| Crystal | Space group | Case | Method | Remark | Result |
|---|---|---|---|---|---|
| Ti3SnO8 | Immm, No. 71 | neutral vacant oxygen site, Wyckoff position 4j (0.5, 0, 0.31), O-rich limit | DFT (r2SCAN) | - | formation energy before relaxation 5.48 eV; ΔM_net 0.0 μB |
| (100) CsP7 surface | Pbcm, No. 57 | top layer P, then 2 P | r2SCAN+rVV10 | - | surface energy 0.23 J m⁻² |
| Ti4O5 | I4/m | (101) surface, ending in O over Ti | DFT (r2SCAN) | - | average surface stress (f_xx + f_yy)/2 (positive in tension) 1.5 N/m |
| HfO2 | P21/c | N migration by the vacancy mechanism, monoclinic, on O's site, paired with a vacancy of O, charge +1 | hybrid DFT (HSE06) | - | migration energy along [1 -1 0] 2.40 eV; energy at the top of the highest solute-atom jump 2.34 eV |
| Zn2P2S6 | C2/m | (110) surface, ending in S over Zn, S, S and P, from the bulk band edges | hybrid DFT (HSE06) | - | E_vac − E_VBM 6.52 eV |
| lanthanum oxyorthosilicate | C2/c, No. 15 | promethium dopant on a lanthanum site, 8f site at (0.15, 0.12, 0.83), most favorable growth conditions for the defect | r2SCAN with HSE06 band edges | - | midgap formation energy 0.03 eV |
| δ′-strontium metasilicate | - | vacant oxygen site, 4e site (0.4, 0.63, 0.55) | r2SCAN with HSE06 band edges | further charges may be stable | E_ZPL (electron capture, initial charge +1) 3.38 eV; Franck–Condon relaxation energy on electron trapping by the +1 charge state 1.51 eV; average phonon energy for electron capture in charge state +1 69 meV; lower bound on the electron–phonon coupling strength (Huang–Rhys S) for electron capture at defect charge +1 21.8; classical electron capture barrier for charge state +1 0.57 eV; E_em (radiative e⁻ capture, initial charge +1) 1.86 eV |
| (-113) Ba2ZnB6O12 surface | P-1, No. 2 | top layer O, then O and O | DFT (r2SCAN) | - | filled surface-state position with respect to the VB maximum 0.76 eV; bulk CBM minus lowest unoccupied surface-state energy 0.16 eV; average surface stress (f_xx + f_yy)/2 (positive in tension) -0.1 N/m |